Al in Fm-3m, cleavage through a sheet of Si on Al sites in the (111) plane, 3.63 Si per nm² or 1 per 4 primitive cells of the plane, neutral cell, cut between atomic planes 2.30 Å apart by r2SCAN+rVV10 on r2SCAN geometries (remark: the same calculation in r2SCAN missed its lab check) -> change in the relaxed work of separation per Si atom (its segregation energy from the crystal to the new surface, negative if it embrittles) -0.15 eV, relative change in the relaxed work of separation (from the pure crystal's) -4.0 %